Q: What does r²SCAN+rVV10 give for the (11-20) surface of BaV2CoO8 (P-3) (7.7 Å film)?
A: The ionization potential (IP) is 6.79 eV.

Task: estimate the r²SCAN result for tetragonal LaBCO (Ba2LaCu3O7) (P4mm).
Answer: lattice parameter a 3.950 angstrom and cell length c 11.46 angstrom

Q: What does r²SCAN give for orthorhombic Ba2Ag4SnGe3 (Amm2)?
A: The calculated energy gap is 0.00 eV.

Q: What does MS0 give for Cd3HgMg2O6 (P1) (remark: doubtful: it includes the strain energy of another functional's geometry)?
A: The ΔEf is -1.51 eV per atom.

Task: estimate the HSE03 result for tetragonal Nb2MnPd(110) surface (P4/mmm) (4.1 Å slab) (remark: doubtful: it includes the strain energy of another functional's geometry).
Answer: specific surface energy 2.29 J m-2

Task: estimate the MACE-MPA-0 (machine-learned potential) result for monoclinic Mn3IrRhSe8 (Cm) (remark: not the ground state).
Answer: ΔEf -0.39 eV per atom

Task: estimate the PET-OMat-S (machine-learned potential) result for tetragonal GaAl2P2Sb(100) surface (I-4m2) (4.0 Å slab).
Answer: specific surface energy 0.52 J m-2

Task: estimate the WC result for monoclinic Mg3TlInGa3 (C2) (remark: doubtful: it includes the strain energy of another functional's geometry).
Answer: Mg3In2Ga3–Mg3Tl2Ga3 mixing energy (Immm endmembers as reference) 3.692 meV per atom

Q: What does HISS+SOC give for tetragonal SnPtO4(110) surface (I4_1md) (6.9 Å slab)?
A: The calculated energy gap is 2.58 eV.

Task: estimate the PBEsol result for orthorhombic KSr2RuO5(010) surface (Immm) (6.1 Å slab) (remark: not the ground state).
Answer: E_vac − EF 3.78 eV

Task: estimate the r²SCAN result for tetragonal HfGaAl(100) surface (P4/nmm) (7.7 Å slab).
Answer: specific surface energy 1.75 J m-2

Q: What does r²SCAN give for tetragonal Sc5ZrIn4(110) surface (P4/mmm) (7.0 Å slab)?
A: The average distance from each atom to its closest neighbor is 3.060 angstrom, the slab thickness d between the centres of the outermost atoms is 4.982 angstrom and the minimum distance between any two atoms is 2.977 angstrom.